Calculated properties

* MgSeO in P213: r²SCAN (remark: doubtful: two programs disagree under PBEsol) formation energy referenced to the Pa-3 phases of MgO2 and MgSe2 25.81 meV per atom